Calculated properties

amorphous SiO2 with 4.1 OH groups/nm², C atom (bonded to 2 H, N and C; C-N 1.50 Å, C-C 1.52 Å) of intact adsorbed Hf(NEtMe)4, surface concentration Γ = 0.69 nm⁻²
functional: r2SCAN on r2SCAN+rVV10 geometries
remark: one small patch, and a learned potential made the glass; the surface is metastable, as it has a lower form; at best metastable, as a reacted form is lower
initial-state Bader charge of C (no core hole): 0.29 e
final-state partial charge on C from Bader analysis, including the charge of the core hole: -0.78 e
adsorbate Bader electron gain in the core-hole state (overstates charge transfer): 0.09